Calculated properties

rhombohedral CoPd3S(11-20) slab [No. 167]
functional: r2SCAN meta-GGA
surface energy: 0.98 J/m2

orthorhombic W3O8 [No. 65]
functional: r2SCAN+U+rVV10
volume: 13.4 Å³/atom

Na7VO6 [P213]
functional: HSE06 hybrid DFT
theoretical least direct gap: 3.57 eV

BiPtS3 [Pnma]
functional: r2SCAN+rVV10
density: 8.06 g/cm³
energy above competing phases: 115 meV/atom
cohesive energy: 3.93 eV/atom
states at Fermi level: 0.55 per eV per atom

hexagonal Mn2GeC(10-10) slab [No. 194]
functional: DFT (PBEsol)
surface energy: 1.84 J/m2

orthorhombic Ti2MnNiGeSi(120) slab [No. 31]
functional: r2SCAN+rVV10
work function: 4.63 eV

MgZnTe2 [I-42d], (110) surface
functional: r2SCAN meta-GGA
ionization energy: 5.77 eV

YW4B [P21/m]
functional: r2SCAN meta-GGA
remark: the magnetic order is undecided
net magnetic moment: 0.03 μB/atom